When Al1 Mn1 Ta1 (#63) is calculated with DFT (r2SCAN), the √⟨v_F²⟩ is 1.80 10⁵ m/s, the Drude plasma frequency for E ∥ a is 2.01 eV, the intraband plasma frequency for b-axis polarisation is 1.49 eV and the plasma frequency along the c axis is 1.94 eV.